First-principles data

Calculations on 6L MoS2 with AbA-BcB-CaC-AbA-CaC-BcB stacking (anion positions in capital letters, lowest atomic plane first) with r2SCAN+rVV10 (remark: not checked against measurements) yield an electrostatic potential offset of layer 5 relative to layer 4 (averaged over each layer's atoms, layers labelled from the bottom) of 54.5 mV, an interlayer charge transfer (electrons moving from layer 4 up to layer 5) of -1.77 ×10¹² cm⁻², an electrostatic potential offset of layer 6 relative to layer 5 (averaged over each layer's atoms, layers labelled from the bottom) of 46.6 mV and an interlayer charge transfer (electrons moving from layer 5 up to layer 6) of -1.67 ×10¹² cm⁻².